With DFT (r2SCAN), we obtain for substitutional phosphorus on the oxygen site (3-fold site) in Hf$_{3}$TiO$_{8}$ (P-43m) (1 of 16 replaced) a net spin moment of the cell of 0.999 μB and a largest spin moment on one atom of 0.304 μB. With DFT (r2SCAN), we obtain for substitutional zinc on the silver site in NaAgV$_{2}$O$_{4}$F$_{4}$ (P2/c) (1 of 4 replaced) a net spin moment of the cell of 1 μB and a largest spin moment on one atom of 0.372 μB.